Task: estimate the LDA result for Hg4Te3Se (P-43m).
Answer: formation enthalpy -0.15 eV per atom

Q: What does SevenNet-0 (machine-learned potential) give for a sheet of MnGaAlSe4?
A: The formation enthalpy is -0.54 eV per atom.

Task: estimate the PBE result for rhombohedral Cd₂SbI (R3̄m, No. 166).
Answer: formation enthalpy -0.19 eV per atom

Q: What does PBEsol give for K3LiGe4 (Pnma)?
A: The formation enthalpy is -0.25 eV per atom.

Task: estimate the PET-MAD-S 1.6 (machine-learned potential) result for a two-dimensional structure of W₂MoS₅Se.
Answer: formation enthalpy -0.90 eV per atom

Q: What does PET-OMat-S (machine-learned potential) give for trigonal NiZnGe₂ (P3̄m1, No. 164)?
A: The formation enthalpy is -0.12 eV per atom.

Q: What does PBEsol give for orthorhombic Zr₄CN₃ (Cmmm, No. 65)?
A: The formation enthalpy is -1.74 eV per atom.

Q: What does PET-OMAD-S (machine-learned potential) give for rhombohedral InGaSb₂ (R3̄m, No. 166)?
A: The formation enthalpy is 0.02 eV per atom.

Task: estimate the SevenNet-0 (machine-learned potential) result for orthorhombic Cs₄HFCl₂ (Cmmm, No. 65).
Answer: formation enthalpy -1.63 eV per atom

Q: What does PBE+U give for Cr2S3O10 (P21/m)?
A: The formation enthalpy is -1.85 eV per atom.

Task: estimate the MACE-MPA-0 (machine-learned potential) result for La2LuAl3O9 (Cmmm).
Answer: formation enthalpy -3.40 eV per atom

Q: What does PBE give for trigonal Zr₂HfO₆ (P3̄m1, No. 164)?
A: The formation enthalpy is -3.42 eV per atom.